- 8H-SiC (P63mc): DFT-r2SCAN α_a (300 K) 2.4 ×10⁻⁶ K⁻¹, linear thermal expansion coefficient α_b at 300 K 2.4 ×10⁻⁶ K⁻¹, lattice thermal expansion coefficient (1/c)(dc/dT) at 300 K 2.5 ×10⁻⁶ K⁻¹; vs observed: SiC (6H, P63mc): linear thermal expansion coefficient = 4.2 10⁻⁶/K (in the basal plane), linear thermal expansion coefficient = 4.7 10⁻⁶/K (along c)
- hexagonal Fe3GaGe2 (P6/mmm, hexagonal): DFT-r2SCAN α_a (300 K) 11.9 ×10⁻⁶ K⁻¹, linear thermal expansion coefficient α_b at 300 K 11.9 ×10⁻⁶ K⁻¹, lattice thermal expansion coefficient (1/c)(dc/dT) at 300 K 10.3 ×10⁻⁶ K⁻¹
- 8H-ZnS (P63mc): DFT-r2SCAN α_a (300 K) 7.1 ×10⁻⁶ K⁻¹, linear thermal expansion coefficient α_b at 300 K 7.1 ×10⁻⁶ K⁻¹, lattice thermal expansion coefficient (1/c)(dc/dT) at 300 K 7.1 ×10⁻⁶ K⁻¹; vs observed: ZnS (hexagonal, P63mc): linear thermal expansion coefficient = 6.5 10⁻⁶/K (in the basal plane), linear thermal expansion coefficient = 4.6 10⁻⁶/K (along c)
- hexagonal La4MnOSe6 (P6_3mc, hexagonal): DFT-r2SCAN α_a (300 K) 15.3 ×10⁻⁶ K⁻¹, linear thermal expansion coefficient α_b at 300 K 15.3 ×10⁻⁶ K⁻¹, lattice thermal expansion coefficient (1/c)(dc/dT) at 300 K 11.7 ×10⁻⁶ K⁻¹
- hexagonal Ba4Al5 (P6_3/mmc, hexagonal): DFT-r2SCAN α_a (300 K) 19.1 ×10⁻⁶ K⁻¹, linear thermal expansion coefficient α_b at 300 K 19.1 ×10⁻⁶ K⁻¹, lattice thermal expansion coefficient (1/c)(dc/dT) at 300 K 12.9 ×10⁻⁶ K⁻¹
- orthorhombic Ca2Ga2O5 (Ima2, orthorhombic): DFT-r2SCAN α_a (300 K) 24.0 ×10⁻⁶ K⁻¹, linear thermal expansion coefficient α_b at 300 K 1.6 ×10⁻⁶ K⁻¹, lattice thermal expansion coefficient (1/c)(dc/dT) at 300 K 5.8 ×10⁻⁶ K⁻¹
- BaLu2O4 (Pnma): DFT-r2SCAN α_a (300 K) 10.7 ×10⁻⁶ K⁻¹, linear thermal expansion coefficient α_b at 300 K 8.4 ×10⁻⁶ K⁻¹, lattice thermal expansion coefficient (1/c)(dc/dT) at 300 K 8.3 ×10⁻⁶ K⁻¹
- tetragonal Mg2VO4 (I4_1/amd, tetragonal): r²SCAN+U α_a (300 K) 8.2 ×10⁻⁶ K⁻¹, linear thermal expansion coefficient α_b at 300 K 8.2 ×10⁻⁶ K⁻¹, lattice thermal expansion coefficient (1/c)(dc/dT) at 300 K 4.4 ×10⁻⁶ K⁻¹
- SrCaSn (Pnma): DFT-r2SCAN α_a (300 K) 16.8 ×10⁻⁶ K⁻¹, linear thermal expansion coefficient α_b at 300 K 17.1 ×10⁻⁶ K⁻¹, lattice thermal expansion coefficient (1/c)(dc/dT) at 300 K 12.6 ×10⁻⁶ K⁻¹
- Ca2Bi (I4/mmm): r²SCAN+rVV10 α_a (300 K) 19.2 ×10⁻⁶ K⁻¹, linear thermal expansion coefficient α_b at 300 K 19.2 ×10⁻⁶ K⁻¹, lattice thermal expansion coefficient (1/c)(dc/dT) at 300 K 13.4 ×10⁻⁶ K⁻¹
- rhombohedral CaNi4O8 (R-3m, rhombohedral): r²SCAN+U α_a (300 K) 5.0 ×10⁻⁶ K⁻¹, linear thermal expansion coefficient α_b at 300 K 5.0 ×10⁻⁶ K⁻¹, lattice thermal expansion coefficient (1/c)(dc/dT) at 300 K 7.8 ×10⁻⁶ K⁻¹
- orthorhombic TiTa2C3 (Immm, orthorhombic): DFT-r2SCAN α_a (300 K) 6.4 ×10⁻⁶ K⁻¹, linear thermal expansion coefficient α_b at 300 K 5.4 ×10⁻⁶ K⁻¹, lattice thermal expansion coefficient (1/c)(dc/dT) at 300 K 5.5 ×10⁻⁶ K⁻¹